Si-terminated C49-TiSi2(021) surface with one Si atom 5.4 Å below it replaced by Ir, axes a < c < b / rev-vdW-DF2 (remark: this method missed its lab check on pure metals; the real surface would probably be partly covered by its own adatoms) / substitution energy of Ir for Si relative to bulk Ir and bulk Si 0.97 eV